reduced-density amorphous InGaZnO<sub>4</sub> (ρ = 5.24 g cm⁻³), O atom (bonded to 1 In and 2 Ga; 3.73 Å from the defect) at interstitial H (charge +1; as a hydroxyl; nearest metals Ga at 2.4 Å, Zn at 2.4 Å, In at 3.1 Å, Ga at 3.3 Å and Ga at 3.3 Å)
functional: r2SCAN
remark: not checked against measurements; a learned potential made the glass; without the cell's charged background, about 0.2 eV higher per unit of positive charge; with the core hole its sign may differ
O 1s binding energy shift without final-state effects, relative to the O average in the defect-free film: 0.38 eV
defect-induced initial-state shift in the O 1s binding energy of the same atom: 0.10 eV